monoclinic KSr2NpCl8 in P2/m by r2SCAN+U => energy above hull 69 meV/atom, density 3.06 g/cm³
orthorhombic Mg2GaSi in Amm2 by r2SCAN meta-GGA => mean Bader charge (Mg) 1.58 e, mean Bader charge (Ga) -1.36 e, mean Bader charge (Si) -1.79 e
rhombohedral LaSc2Zn9 in R-3m by r2SCAN meta-GGA => reflectance (450 nm) 51 %, reflectance (550 nm) 54 %, reflectance (633 nm) 58 %, reflectance (650 nm) 59 %
monoclinic AgSnTeO6 in C2/c by r2SCAN meta-GGA => energy above hull 40 meV/atom, cohesive energy 3.89 eV/atom, density 6.41 g/cm³, formation energy with spin-orbit coupling -1.057 eV/atom